DFT results

According to PBE, the Ga_i (q = 0) defect in InGa2AlO6 (space group R3) (cell size N_atoms = 40) has a theoretical widest gap in the density of states around EF of 1.746 eV and a theoretical energy of the lowest unoccupied state relative to the highest occupied state of 0.000 eV.

At the PBEsol level, PbCdTe2 (space group R-3m) (remark: doubtful) shows a density of states within about 0.4 eV of the Fermi energy of 0.151 states/eV per atom.

According to PBE+D3(BJ), a sheet of In2SeS (space group P-3m1) (2 layers) has an energy of cleavage of 0.31 J/m2.

According to PBE+D3, the Cu_i (q = 0) defect in In4TeSeS2 (space group P3m1) (32-atom supercell, -1.5% in-plane biaxial strain, (0001)-oriented in the ordered crystal's frame, pure-element reservoirs) (remark: doubtful: it includes the strain energy of another functional's geometry) has an E_f of 1.31 eV.